DFT results

DFT (r2SCAN) gives NbRh4Be3 [P4/mmm] a K_0 of 228 GPa.

r2SCAN+rVV10, without spin-orbit coupling, averaged at 300 K, over all directions predicts that Li6MgTe4 [Cmcm] has a mean hole effective mass m_h* of 0.91 m_0.

DFT (r2SCAN) predicts that the (101) CaYAlO4 surface [I4mm] has a surface energy γ of 1.53 J/m2.

r2SCAN+U+rVV10 gives Cu13O7 [P2/c] a K_0 of 121 GPa.